Simulation summary

[MS-B86bl] tetragonal ScMgAu2 (P4/mmm) (remark: doubtful): mean Fermi velocity = 6.766 10⁵ m/s
[HSE06] tetragonal TaHfMoRh (P4mm) (remark: doubtful): mean Fermi velocity = 3.650 10⁵ m/s
[mBEEF] K2SrIn (P4/mmm) (remark: doubtful): mean Fermi velocity = 2.980 10⁵ m/s
[OFR2] trigonal AgInSe2 (P3m1) (remark: doubtful): mean Fermi velocity = 2.576 10⁵ m/s
[PBEsol] tetragonal SrAgLaIn (P4mm) (remark: doubtful): mean Fermi velocity = 2.901 10⁵ m/s
[PBEsol] tetragonal SrHfAu2 (P4/mmm) (remark: doubtful): mean Fermi velocity = 3.716 10⁵ m/s
[PBEsol] Zr2ReRh (P4/mmm) (remark: doubtful): mean Fermi velocity = 4.575 10⁵ m/s
[LDA] cubic NbAl (Fd-3m) (remark: doubtful): mean Fermi velocity = 3.989 10⁵ m/s
[HSE06] cubic HfZrMo2 (Fm-3m), on the lattice of HfTaMo2: mean Fermi velocity = 5.402 10⁵ m/s
[r2SCAN] tetragonal InSn (P4/mmm) (remark: doubtful): mean Fermi velocity = 11.83 10⁵ m/s
[HSE06] rhombohedral BaPt3 (R-3m) (remark: doubtful): mean Fermi velocity = 8.043 10⁵ m/s
[LDA] monoclinic TaNb3 (P2/m), on the lattice of TaMo3 (remark: doubtful): mean Fermi velocity = 4.808 10⁵ m/s
[SCAN] LaScNiCu (Amm2) (remark: doubtful): mean Fermi velocity = 3.237 10⁵ m/s
[HSE06] CaLa2Zn (P4/mmm) (remark: doubtful): mean Fermi velocity = 3.318 10⁵ m/s
[revTPSS] orthorhombic VIr: mean Fermi velocity = 2.868 10⁵ m/s
[rev-vdW-DF2] Ir2ZnGe (P4/mmm) (remark: doubtful): mean Fermi velocity = 3.539 10⁵ m/s
[PBEsol] cubic V2MoRu (Fm-3m), on the lattice of Nb2MoRu (remark: doubtful): mean Fermi velocity = 2.281 10⁵ m/s
[r2SCAN] Hf2RuRh (Fm-3m) (remark: doubtful): mean Fermi velocity = 4.331 10⁵ m/s
[vdW-DF2] La2IrNi (R3m) (remark: doubtful): mean Fermi velocity = 1.985 10⁵ m/s
[r2SCAN] orthorhombic Pd3Zn (Pmmm): mean Fermi velocity = 3.264 10⁵ m/s, Drude plasma energy (mean over directions) = 5.399 eV, resistivity times mean free path, ρλ (mean over directions) = 9.674 10⁻¹⁶ Ω m²
[r2SCAN] cubic YCu2Sn (Fm-3m) (remark: doubtful): mean Fermi velocity = 9.485 10⁵ m/s
[WC+SOC] Lu2PdAg (P4/mmm), on the lattice of Y2PdAg (remark: doubtful): mean Fermi velocity = 5.357 10⁵ m/s
[r2SCAN] hexagonal LaAlSn (P-6m2) (remark: doubtful): mean Fermi velocity = 3.536 10⁵ m/s
[PBEsol] orthorhombic CuSi (Immm), at 7.5 GPa (remark: doubtful): mean Fermi velocity = 8.210 10⁵ m/s
[SG4] tetragonal WAl2Cu (P4/mmm), on the lattice of WPt2Cu (remark: doubtful): mean Fermi velocity = 5.381 10⁵ m/s
[r2SCAN+SOC] β-ZrSi (Cmcm), -1.2% uniaxial strain along [010] (remark: doubtful): mean Fermi velocity = 4.737 10⁵ m/s
[revTPSS] cubic V2MoFe (Fm-3m), on the lattice of V2CrFe (remark: doubtful): mean Fermi velocity = 2.911 10⁵ m/s
[HSE06] ZrGe (Cmcm) (remark: doubtful): mean Fermi velocity = 4.637 10⁵ m/s
[LDA] rhombohedral InAl2 (R-3m) (remark: doubtful): mean Fermi velocity = 11.00 10⁵ m/s
[PBEsol] cubic Sr2Ir (Fm-3m): mean Fermi velocity = 3.621 10⁵ m/s, Drude plasma energy (mean over directions) = 3.498 eV, resistivity times mean free path, ρλ (mean over directions) = 15.75 10⁻¹⁶ Ω m²
[PBEsol] Sc2RuPd (P4/mmm), on the lattice of Sc2RuNi (remark: doubtful): mean Fermi velocity = 4.775 10⁵ m/s
[HSE06] hexagonal BaSbSi (P-6m2), on the lattice of BaGeSi (remark: doubtful): mean Fermi velocity = 7.266 10⁵ m/s